{"compound": "gaseous ZrCl3(hmds)", "system": "name: (bis(trimethylsilyl)amido)trichlorozirconium", "method": "B2GP-PLYP-D3(BJ)//ωB97X-D3(BJ)", "remark": "not checked against measurements", "vertical ionization energy [eV]": 9.47, "adiabatic ionization energy [eV]": 8.85, "vertical electron affinity [eV]": 0.45, "adiabatic electron affinity [eV]": 1.20, "anion vertical detachment energy [eV]": 1.82}
{"compound": "Al0.25Ga0.75N capped with Si3N4 on its polar surfaces", "system": "N atom (bonded to 4 Ga at 1.93 to 1.97 Å; 2.3 Å from the defect's centre; 3.8 Å into the Al0.25Ga0.75N from the interface at the metal face (0001) of Al0.25Ga0.75N) at interstitial H (charge -1; 5.1 Å into the Al0.25Ga0.75N from the interface at the metal face (0001) of Al0.25Ga0.75N) in a stack", "method": "PBEsol ΔSCF on HSE06 geometries", "remark": "atoms' shifts narrowly missed their lab check; one small model of the interface", "core-level N 1s binding-energy shift (relative to the same atom without the defect) [eV]": -0.53, "initial-state part of the N 1s shift (relative to the same atom without the defect) [eV]": -0.49, "final-state (screening) part of the N 1s shift (relative to the same atom without the defect) [eV]": -0.04}
{"compound": "Ti atom inserted into amorphous Si4O5N2", "system": "charge state 0, averaged over cells", "method": "r2SCAN", "remark": "a learned potential made the glass", "Bader charge of Ti (at the transition state of migration) [e]": 1.52, "net spin moment (at the transition state of migration) [μB]": 1, "distance from Ti to its nearest atom (at the transition state of migration) [Å]": 2.00, "strain energy of the glass (at the transition state of migration) [eV]": 6.57}
{"compound": "interstitial B inside the layer in free-standing monolayer 1T-SnS2", "method": "r2SCAN+rVV10", "remark": "depends on the cell's size; a carrier spreads over the cell; not checked against measurements", "binding energy of the free neutral atom to the sheet (positive if bound) [eV]": 5.16}
{"compound": "Si(OEt)4 adsorbed on aminated monoclinic HfO2(001), with 3.8 bridging NH2 and 3.8 bridging OH per nm²", "system": "molecular adsorbate, areal density 0.95 nm⁻²", "method": "r2SCAN+rVV10", "remark": "the surface is metastable, as it has a lower form", "shortest bond from adsorbate O to surface Hf [Å]": 2.26, "shortest bond from adsorbate Si to surface O [Å]": 1.75, "shortest hydrogen bond (N-H···O, from the surface's H to the acceptor) [Å]": 1.93, "largest change in Si-O bond length on adsorption [Å]": 0.207, "largest change in C-O bond length on adsorption [Å]": -0.013}
{"compound": "SiH3Cl(ads) → SiH2Cl(ads) + H(ads) on Me-amd-precovered (1.9 nm⁻²) Ni/Si-terminated NiSi(111)", "system": "1.54 nm² cell, Me-amd: N,N'-dimethylacetamidinate", "method": "optB88-vdW//rev-vdW-DF2", "remark": "the same calculation in rev-vdW-DF2 missed its lab check on clean surfaces' barriers; the layer rearranges into a higher form than its reference, and a lower one may exist; the search may have missed a lower arrangement of the layer; the barrier may be too low, as DFT didn't follow the whole path; getting through the layer probably has a higher barrier", "reverse activation barrier from the separately adsorbed products [eV]": 1.28, "energy of the transition state relative to the gas-phase reactant [eV]": -0.34}
{"compound": "NbB2 (niobium diboride)", "space_group": "P6/mmm, hexagonal", "system": "iridium substituting for boron (Ir_B)", "method": "PBEsol on r2SCAN geometries", "remark": "not checked against measurements", "solution energy (against bulk Ir and bulk B) [eV]": 2.47}
{"compound": "wurtzite ZnO with Ca on 25% of the cation sites", "system": "(0001) film at -2% biaxial strain, one quasi-random Zn36Ca12O48 cell, uniform polarization reversal through the layered hexagonal structure", "method": "r2SCAN+rVV10", "volume per cation site (at the transition state) [Å³]": 21.54, "c/a ratio (at the transition state)": 1.380, "computed band gap (at the transition state) [eV]": 1.99}